compound; space group; case; theory; result
NbWO₄; Cmmm, orthorhombic; V_{W}×, 24-atom cell, from the pure elements; LDA; E_form 1.79 eV
PtNiGe₂; P2₁/m, monoclinic; -; PBE+rVV10L; average DOS within approximately ±0.2 eV of the Fermi level 0.365 states/eV per atom